First-principles data

Crystal	Symmetry	Theory	Remark	Formation energy from the elements [eV per atom]
ordered Mg$_{0.5}$Cd$_{0.5}$Mn$_2$Te$_3$	P3m1	r2SCAN meta-GGA	not the ground state	-0.6
CaMgRh$_2$N$_2$	P4/mmm	WC	-	-0.6